formula  case  method  remark  result
reaction Ir(C2H4)2(Cp)* + O* → Ir(C2H4)2* + cyclo[CH(O)CHCHCHCH]* on Ir(100)  -  harmonic transition-state theory on optB88-vdW//rev-vdW-DF2  the same calculation in rev-vdW-DF2 missed its lab check on barriers; the path may rise further; a lower minimum lies just before the saddle; only an estimate, as no saddle converged  log10 of the forward reaction rate per site in s⁻¹ at unit coverages and 200 °C 8.7; log10 of the forward reaction rate per site in s⁻¹ at unit coverages and 300 °C 9.2; log10 of the forward reaction rate per site in s⁻¹ at unit coverages and 400 °C 9.6
transfer of the cyclic CCHCHCHCHCH ligand from adsorbed Mo(cyclo[CCHCHCHCHCH])(CO)3 to the Mo(110) surface, giving Mo(CO)3* and cyclo[CCHCHCHCHCH]*  -  harmonic transition-state theory on RPBE//rev-vdW-DF2  an adsorbate's ring lies on the surface, and has nearly left its metal  base-10 logarithm of the forward reaction rate constant in s⁻¹ at 200 °C 4.3; base-10 logarithm of the forward reaction rate constant in s⁻¹ at 300 °C 5.6; base-10 logarithm of the forward reaction rate constant in s⁻¹ at 400 °C 6.5
surface reaction CH3CH2I(ads) → CH2CH2I(ads) + H(ads) on Rh(111) precovered with 1.9 ethylcyclopentadienyl groups per nm²  supercell area of 1.57 nm²  harmonic transition-state theory on r2SCAN+rVV10//rev-vdW-DF2  the same calculation in rev-vdW-DF2 missed its lab check on clean surfaces' barriers; the barrier may be too high, as the path starts above the reactants' lowest state; only an estimate, as no saddle converged; the slab's lower magnetic state isn't used; may be too fast, as any rise to the separated fragments isn't counted; a reactant or product has no intact minimum; further bonds break past the saddle  base-10 logarithm of the forward reaction rate constant in s⁻¹ at 200 °C 4.2; base-10 logarithm of the forward reaction rate constant in s⁻¹ at 300 °C 5.7; base-10 logarithm of the forward reaction rate constant in s⁻¹ at 400 °C 6.7